Simulation summary

HfMoSb4 [#8], arsenic-on-antimony substitution (next to 3 Hf and 2 Mo), on 1 of 32 sublattice sites
functional: HSE06
calculated gap between filled and empty levels: 0.037 eV

Sr2SnSb2 [P4/mbm], (100) surface, 12.3 Å film
functional: LDA
remark: doubtful
work function: 3.22 eV

Pd4Si, thin (101)-oriented layer, about 9 Å thick, with silver in place of the outermost palladium
functional: HSEsol
calculated band gap: 0.00 eV

perovskite SrIrO3 [Pnma], (100) surface, 5.6 Å film
functional: PET-OMat-S (machine-learned potential)
surface energy: 0.88 J/m²

In5GaAl2As8 [#6]
functional: r²SCAN
lattice constant a: 6.882 Å
lattice constant b: 4.188 Å
lattice constant c: 14.56 Å

wolframite-type scandium tantalate, indium-on-tantalum substitution, on 1 of 8 sublattice sites
functional: HSE06
lattice constant a: 4.802 Å
lattice constant b: 5.725 Å
lattice constant c: 5.150 Å
mean distance from the doped site to its 6 nearest neighbours: 2.132 Å
change in volume per atom: 1.554 %

Fe2Si [P4/mmm], Co substituting for Fe (next to 12 Fe and 2 Si), 1 in 16
functional: PBEsol+DMFT
largest lasting moment of a d shell in the paramagnet: 2.231 μB
largest instantaneous moment of a d shell: 2.558 μB

ZrNbAlC [#164], tin-on-aluminum substitution, on 1 of 8 sublattice sites
functional: HSE06
substitution energy: -0.36 eV

ordered GaP0.25As0.75 [#115], tellurium-on-phosphorus substitution, on 1 of 4 sublattice sites
functional: BEEF-vdW
remark: doubtful: it includes the strain energy of another functional's geometry
substitution energy: 0.93 eV

Sc3Ru2Co [#65]
functional: HSE06
remark: doubtful: it includes the strain energy of another functional's geometry
formation energy: -0.55 eV per atom

barium metatantalate [#162], ruthenium-on-tantalum substitution, Ru doping level: 16.7%
functional: LAK
net spin moment of the cell: 3 μB
largest spin moment on one atom: 2.235 μB

Be12Au [#139], neutral hydrogen at an interstitial site, in the gold-rich limit, using a cell of 52 atoms
functional: optB88-vdW
remark: doubtful: it includes the strain energy of another functional's geometry
formation energy: 1.17 eV